DFT results

wurtzite GaN (P63mc), As on N's site next to Fe on Ga's site, charge +2, spin 5/2, about Cs symmetry by hybrid DFT (HSE06) (remark: a state with opposed spins is lower; not HSE06's ground state) -> total net spin on arsenic atoms 0.17 electrons, total net spin on iron atoms 3.67 electrons, total net spin on gallium atoms 0.16 electrons, total net spin on nitrogen atoms 1.00 electrons
cubic diamond (C), complex formed by a substitutional Be dopant and a substitutional As dopant, q = 0, S = 1/2, approximately C_3v symmetry by DD-PBE0 on HSE06 geometries -> total net spin on arsenic atoms 0.22 electrons, total net spin on beryllium atoms 0.13 electrons, total net spin on carbon atoms 0.65 electrons